First-principles data

Compound & Space group & System & Functional & Remark & Result \\
\hline
rutile GeO2 & P42/mnm & Os on Ge's site, charge +1, spin 3/2, about D2h symmetry, nucleus: O with 3 Ge at 1.88 to 1.90 Å, 3.92 Å from the atom with the most spin, mean of 8 alike & PBEsol on HSE06 geometries & the ground state is unsure; not a gapped ground state in this method & isotropic hyperfine parameter a for ¹⁷O -0.88 MHz; axial component of the ¹⁷O hyperfine tensor, (A∥ − A_iso)/2 -0.41 MHz; ¹⁷O quadrupolar coupling constant CQ 7.77 MHz; N↑ − N↓ in the atom's Voronoi cell 0.005 electrons \\
reaction Ru(acac)(CO)2* → Ru(CO)2* + acac* on Al/Ru-terminated RuAl(110) & - & acac: acetylacetonate & harmonic transition-state theory on rev-vdW-DF2 & this method missed its lab check on barriers; DFT didn't follow the whole path & lg(k_fwd/s⁻¹) at 200 °C 2.9; lg(k_fwd/s⁻¹) at 300 °C 4.5; lg(k_fwd/s⁻¹) at 400 °C 5.7; lg(k_rev/s⁻¹) at 300 °C, site-normalised, unit coverages 3.2 \\
solid Zr(CH2tBu)(C5H5)2(Me) (CH2tBu has SMILES CC(C)(C)[CH2-]) & - & molecular crystal, space group Pbca, 8 formula units per primitive cell & r²SCAN+rVV10//rev-vdW-DF2 & the same calculation in rev-vdW-DF2 missed its lab check on differences between like compounds & sublimation energy excluding zero-point and thermal contributions 120.7 kJ mol⁻¹; heat of sublimation at 298 K (approximated as static energy − 2RT) 115.7 kJ mol⁻¹ \\
C migration toward the surface in a ferromagnetic Ni(111) slab & - & 2.1 C atoms/nm², from the most stable subsurface site within 2.15 Å of the surface to the most stable surface site & BEEF-vdW on rescaled rev-vdW-DF2 geometries & the same calculation in rev-vdW-DF2 missed its lab check & overall activation energy (no ZPE) 1.20 eV \\
amorphous multicomponent oxide with In, Ga and Zn cations in a mole ratio of 3:2:1 & - & Zn atom (bonded to 4 O; 3.36 Å from the defect) at interstitial H (charge +1; as a hydroxyl; nearest metals Ga at 2.2 Å, Ga at 2.4 Å, Zn at 2.5 Å, In at 3.0 Å and In at 3.0 Å) & HSE06 on r²SCAN geometries & such values missed their lab check; a learned potential made the glass & zinc-67 quadrupolar coupling C_Q -21.1 MHz \\
α-cristobalite SiO2(101) at a hydroxyl coverage of 4.9 nm⁻² (one OH per silanol Si) & - & reaction O-As(NMe2)2* + H2O → O-As(NMe2)(OH)* + HNMe2 (co-reactant's ligand exchange; following O-H* + As(NMe2)3 → O-As(NMe2)2* + HNMe2; the grafted As is bonded to one O of the surface), in-plane supercell area of 1.63 nm² & transition-state theory on HSE06-D3(BJ)//r²SCAN+rVV10 with a ωB97M-V cluster correction & r2SCAN+rVV10 missed its lab check on barriers & log10 of the rate constant (s⁻¹) for reaction from the adsorbed state at 300 °C 2.0; log10 of the rate constant (s⁻¹) for reaction from the adsorbed state at 400 °C 3.5 \\
Mo & No. 229 & ordered substitutional alloy with V occupying 1/16 of the Mo sites, charge-neutral Mo15V cell with Pm-3m symmetry, uniaxial tensile loading along [100], all other stress components relaxed to zero & r²SCAN & - & [010] lateral strain at a longitudinal tensile strain of 15% -4.2 %; [010] lateral strain at a longitudinal tensile strain of 17.5% -5.1 % \\
monoclinic HfO2 & No. 14 & complex of interstitial N and a Si dopant on a Hf site, charge +2, spin 1/2, about C1 symmetry, nucleus: O with 1 N at 1.32 Å and 3 Hf at 2.26 to 2.74 Å, 1.32 Å from the atom with the most spin & DD-PBE0 on HSE06 geometries & - & isotropic hyperfine parameter a for ¹⁷O -14.6 MHz; axial component of the ¹⁷O hyperfine tensor, (A∥ − A_iso)/2 -23.7 MHz; ¹⁷O quadrupolar coupling constant CQ -13.3 MHz; N↑ − N↓ in the atom's Voronoi cell 0.126 electrons \\
clean Al(100) surface after uptake of 0.8 S atoms/nm² & - & surface area of 1.27 nm² per cell & r²SCAN+rVV10 & from a provisional projection & average ICOHP of the S-Al bonds for added S coordinated to 3 Al -4.44 eV; mean sulfur–aluminum bond order (ICOBI) for added sulfur bound to 3 Al 0.65 \\
Nb & No. 229 & unsupported (110) film with a thickness of 0.7 nm, made, 3-atomic-layer slab, ordered H adsorption on the top side at a coverage of 6.4 × 10¹⁴ atoms/cm² & r²SCAN & this method missed its lab check on elements' work functions & average work function of the top and bottom surfaces 4.44 eV \\
β-Ga2O3 & C2/m & P on O's site, on the O site with 3 Ga neighbours at a mean 1.91 Å, net spin 0 μB at charge +1 and 1 μB at charge 0, in a metastable form at charge +1 & r²SCAN & a lower electronic state was found; one charge is never the lowest (negative U); from an extrapolated curve; such values missed their lab check & reorganization energy in charge state 0, from the optimized geometry of charge state +1 2.22 eV \\
Si & No. 227 & Se_Si at the 90° Shockley partial, Burgers vector 1/6⟨112⟩, line along ⟨110⟩, glide plane (111), core structure: glide set, with the double-period reconstruction, one defect per 15.4 Å of line & dielectric-dependent r²SCAN hybrid on r²SCAN geometries & the same calculation in r2SCAN missed its lab check & defect–dislocation binding energy at midgap EF, q = 0 at the core and q = +1 in the bulk, positive for attraction 0.87 eV \\
reaction Pt(CH2CHCH2)2* → Pt(CH2CHCH2)* + CH2CHCH2* on Si-terminated PtSi(011) (axes b < a < c) precovered with 17.7 Pt per nm² & - & in-plane cell area 1.58 nm² & rev-vdW-DF2 & the surface itself rearranges & stretched Pt-C bond length in the TS geometry (bond breaking) 2.55 Å; imaginary frequency of the transition state (magnitude, rigid slab) 71 cm-1; Q_ads^TS (Bader, net) 0.12 e; ZPE correction to the forward barrier -0.03 eV \\
amorphous multicomponent oxide with In, Ga and Zn cations in a mole ratio of 2:1:1 & - & In atom (neighbours O at 2.06, 2.15, 2.21 and 2.27 Å; H at 2.25 Å; nearest metal In at 3.03 Å; 2.02 Å from the defect) with the most spin in its sphere at an O vacancy holding one H (charge 0; as H on metal; the missing O was bonded to 3 In and 1 Zn; nearest metals In at 2.0 Å, In at 2.1 Å, In at 2.4 Å, Zn at 2.5 Å and Zn at 3.5 Å) & LAK on r²SCAN geometries & a learned potential made the glass; it may ionize in a larger cell; this form is never the stable one in HSE06 & l = 0 component of the spin population in the atom's PAW augmentation sphere 0.080 electrons; p spin population ρp inside the atom's PAW sphere 0.063 electrons; atomic d spin population ρd within the PAW radius 0.006 electrons \\
Au & No. 225 & copper on a gold site at a coherent twin boundary (CTB) on (111), vs. its position in the bulk host & RPBE on rescaled r²SCAN geometries (VASP) & not checked against measurements & E_site at d = 0.0 Å from the fault center (hexagonal layer) 0.012 eV; site energy ΔE in a cubic (ABC) stacking environment, 2.4 Å from the central plane of the planar defect 0.008 eV \\
zinc blende ZnS & - & antisite S on the Zn sublattice, charge 0, C3v symmetry, atom: the defect's S, with 3 S as neighbours & RPBE at r²SCAN's lattice & the structure may be metastable in r2SCAN; the structure changed as it relaxed; may depend on the cell's size and k-points & highest local vibrational mode (LVM) frequency with only this atom allowed to move 250 cm-1 \\
Si4O5N2/Si(001) interface & - & Si atom (bonded to 1 O at 1.65 Å, 2 N at 1.75 to 1.80 Å and 1 Si at 2.48 Å; 1.4 Å from the defect's centre; 3.8 Å into the amorphous Si4O5N2 from the interface) at an O vacancy (charge 0; 4.2 Å into the amorphous Si4O5N2 from the interface) in a stack & HSE06 ΔSCF & atoms' shifts narrowly missed their lab check; one small model of the interface; the frozen core made Si's shifts 12% too large in test molecules & Si 2p core-level shift relative to the same atom in the defect-free structure -0.37 eV \\
non-crystalline Y2O3 & - & reaction Y-O + HBr → Y-Br + H-O of one molecule with one Y-O bond, one typical site: 2.2 Å bond, attacked Y with 6 O neighbors, leaving O with 4 Y neighbors, angles to the bond 104°, 106° and 134° & rev-vdW-DF2 on r²SCAN+rVV10 geometries & the same calculation in r2SCAN+rVV10 missed its lab check on reaction energies; a learned potential made the glass; other bonds change too; the search is unsure in glasses with a metal; the molecule falls apart with no barrier; the attacked bond doesn't fully break & ΔrE relative to the infinitely separated molecule and glass, negative if exoergic 0.23 eV \\
substitutional Ge at the Si site 3.4 Å below the Si/Ti-terminated TiSi(210) surface & - & in the b < c < a setting & BEEF-vdW on rescaled rev-vdW-DF2 geometries & the same calculation in rev-vdW-DF2 missed its lab check on pure metals & substitution energy of Ge for Si relative to bulk Ge and bulk Si 0.54 eV; solute segregation energy (zero at the corresponding site 5.0 Å deep, negative where this site is more stable) 0.04 eV \\
the first intermediate in the aqueous cleavage of the Si-O bond of SiF3-OSiH3 (a cluster model of SiO2) by H3PO4 & - & no further explicit waters, etchant at 1 mol/L, associative path; at this point: adduct & B3LYP-D4/C-PCM & - & distance between the central Si and the leaving O 1.660 Å \\
β-Si3N4(0001) with NH2 and NH coverages of 6.0 and 6.0 nm⁻² & - & band of the rock of NH2 bonded to Si (mixed with the antisymmetric Si-N stretch of NH bonded to two Si; 3 modes per cell) at the reacting site before the step N-H* + Hf(OMe)4 → N-Hf(OMe)3* + MeOH, in-plane cell area of 1.5 nm² & PBEsol & such values missed their lab check in r2SCAN+rVV10; less sure, as it couples to atoms that were held & ω_harm (intensity-weighted mean) 891 cm-1 \\
gaseous Sn(CH3C(O)O)(CH3)3 & - & - & ωB97X-D3(BJ) & - & permanent dipole moment 1.54 D \\
cation-codoped polar orthorhombic ZrO2 containing Sr (6.25% of cation sites) and W (6.25% of cation sites) & - & at zero stress, one Zr28Sr2W2O64 SQS realization, spatially uniform switching, roles of polar and spacer layers exchanged & PBEsol & not checked against measurements & ΔEsw (switching barrier) 21.1 meV per formula unit; end-point energy difference of the switching path (final minus initial) at fixed dopant arrangement -5.8 meV per formula unit; ferroelectric polarization Ps along c, half of the total reversal 2P_s 52.6 μC/cm² \\
second transition state for In–As bond cleavage in InCl2(H2O)-AsH2 (InAs cluster model) by H3PO4 in aqueous solution & - & 3 further explicit waters, etchant at 1 mol/L, a path on which the metal first binds the new group; at this point: 2 H transfers & B3LYP-D4/C-PCM & - & distance between the central In and the leaving As 2.638 Å; imaginary frequency magnitude 1130 cm-1 \\